tetragonal BaPdSi3 [#107]
functional: r2SCAN
L* (CIELAB colour): 73
color coordinate a*: 1
colour coordinate b*: -3
C* value in CIELAB color space: 3

hexagonal Sm5Si3C [#193]
functional: r2SCAN
L* (CIELAB colour): 73
color coordinate a*: -1
colour coordinate b*: 2
C* value in CIELAB color space: 3

tetragonal Ti5NbNi4 [#123]
functional: r2SCAN
L* (CIELAB colour): 75
color coordinate a*: 5
colour coordinate b*: -1
C* value in CIELAB color space: 5

Ti2WAu [P4/mmm]
functional: r2SCAN
L* (CIELAB colour): 81
color coordinate a*: -2
colour coordinate b*: 4
C* value in CIELAB color space: 5

tetragonal NbRu3Al2 [#123]
functional: r2SCAN
L* (CIELAB colour): 78
color coordinate a*: -2
colour coordinate b*: 2
C* value in CIELAB color space: 3

orthorhombic Ti2ZnGe3 [#38]
functional: r2SCAN
L* (CIELAB colour): 78
color coordinate a*: -1
colour coordinate b*: 3
C* value in CIELAB color space: 3

tetragonal CrFe2AlC [#123]
functional: r2SCAN
L* (CIELAB colour): 72
color coordinate a*: 4
colour coordinate b*: 5
C* value in CIELAB color space: 6

YScPTe [R3m]
functional: r2SCAN
L* (CIELAB colour): 64
color coordinate a*: 5
colour coordinate b*: -1
C* value in CIELAB color space: 5

orthorhombic YSc2Rh [#71]
functional: r2SCAN
L* (CIELAB colour): 76
color coordinate a*: 0.00
colour coordinate b*: 6
C* value in CIELAB color space: 6

tetragonal Sc2RuPt3Si4 [#115]
functional: r2SCAN
L* (CIELAB colour): 77
color coordinate a*: -2
colour coordinate b*: 4
C* value in CIELAB color space: 4

cubic Li2IrGa [#216]
functional: r2SCAN
L* (CIELAB colour): 84
color coordinate a*: -2
colour coordinate b*: 5
C* value in CIELAB color space: 5

monoclinic PdInSn2 [#11]
functional: r2SCAN
L* (CIELAB colour): 87
color coordinate a*: 0.00
colour coordinate b*: 0.00
C* value in CIELAB color space: 0.00

tetragonal PuNi2Si2 [#139]
functional: r2SCAN
L* (CIELAB colour): 70
color coordinate a*: 3
colour coordinate b*: 1
C* value in CIELAB color space: 3

rhombohedral Ca4HfNb3N8 [#166]
functional: r2SCAN
L* (CIELAB colour): 56
color coordinate a*: -11
colour coordinate b*: -10
C* value in CIELAB color space: 15

CaIrO3 [P6322]
functional: r2SCAN
L* (CIELAB colour): 42
color coordinate a*: 13
colour coordinate b*: -8
C* value in CIELAB color space: 15

CaNi5Al7 [Imm2]
functional: r2SCAN
L* (CIELAB colour): 76
color coordinate a*: 4
colour coordinate b*: 3
C* value in CIELAB color space: 5

ZnGa8Al5 [I-4]
functional: r2SCAN
L* (CIELAB colour): 92
color coordinate a*: 0.00
colour coordinate b*: -1
C* value in CIELAB color space: 1

monoclinic AgGa4Bi [#12]
functional: r2SCAN
L* (CIELAB colour): 89
color coordinate a*: 0.00
colour coordinate b*: 0.00
C* value in CIELAB color space: 0.00

orthorhombic NiRhZn3 [#63]
functional: r2SCAN
L* (CIELAB colour): 80
color coordinate a*: -1
colour coordinate b*: 6
C* value in CIELAB color space: 6

monoclinic Hf2TaNbC4 [#10]
functional: r2SCAN
L* (CIELAB colour): 59
color coordinate a*: 5
colour coordinate b*: -9
C* value in CIELAB color space: 11

tetragonal Ca2IrGe2 [#127]
functional: r2SCAN
L* (CIELAB colour): 71
color coordinate a*: 1
colour coordinate b*: 3
C* value in CIELAB color space: 3

monoclinic La6Sb2Se3S [#12]
functional: r2SCAN+rVV10
L* (CIELAB colour): 57
color coordinate a*: -7
colour coordinate b*: -2
C* value in CIELAB color space: 7

orthorhombic Cu6AuGe2 [#71]
functional: r2SCAN
L* (CIELAB colour): 82
color coordinate a*: 0.00
colour coordinate b*: 3
C* value in CIELAB color space: 3

rhombohedral CeCm4N5 [#166]
functional: r2SCAN
L* (CIELAB colour): 61
color coordinate a*: 4
colour coordinate b*: 2
C* value in CIELAB color space: 4